Simulation summary

| Crystal | Case | Functional | Remark | Theoretical band gap E_g (counting any defect levels) [eV] |
|---|---|---|---|---|
| polar Pca2₁ phase of ZrO₂ with 12.5 cat.% Ce | clamped to the polar phase's (001) plane at -2% biaxial strain, in its own lowest orientation, one quasi-random Zr28Ce4O64 cell | HSE06 on r2SCAN+rVV10 geometries | not checked against measurements | 3.91 |